Li4Ag5CuCd4In8Ga2S24 in P-4 / r2SCAN meta-GGA / density: 4.30 g/cm³ / energy above competing phases: 26 meV/atom / cohesive energy: 3.39 eV/atom
C18Si17SnTa36 in P-6m2, #187 / DFT (PBEsol) / bulk modulus: 236 GPa
PtTe in P-3m1, #164 / r2SCAN+D4 / shear modulus: 8 GPa / Young's modulus: 24 GPa
MgZnO2 in P4/mmm / the study of doping limits (r2SCAN, against HSE06's band edges) / p-type doping limit above the valence-band top: 0.18 eV / n-type doping limit below the conduction-band bottom: 0.26 eV
Nb5Se8 in P63/mmc, #194 / r2SCAN+rVV10 / shear modulus: 55 GPa / Young's modulus: 136 GPa
NiPt3Si4 in P21/m, #11 / DFT (PBEsol) / shear modulus: 82 GPa / Young's modulus: 215 GPa
FePd7 in I4/mmm / r2SCAN meta-GGA / magnetic moment: 0.72 μB/atom
InSbTeZn(010) surface in Pmn21, #31 / r2SCAN+rVV10 / ionization potential: 4.80 eV
KO5Sc3(401) surface in C2/m, #12 / r2SCAN+rVV10 / surface energy: 0.87 J/m2
CaO9Si4 in P-1, #2 / r2SCAN meta-GGA / formation energy: -3.06 eV/atom
infinite-layer CuO2Sr / r2SCAN+U / bulk modulus: 123 GPa
Dy3Si4Sr in Pmn21, #31 / r2SCAN+rVV10 / formation energy: -0.81 eV/atom
AsIn3Te3(001) surface in Cm, #8 / r2SCAN+rVV10 (remark: may be polar) / surface energy: 0.50 J/m2
Mg19OsS20 in Pmmm, #47 / r2SCAN+rVV10 / volume: 17.3 Å³/atom
In2Te4Zn(101) surface in I-4, #82 / r2SCAN meta-GGA / surface energy: 0.35 J/m2
Cr2NiO7 in R-3, #148 / r2SCAN+U / formation energy: -1.54 eV/atom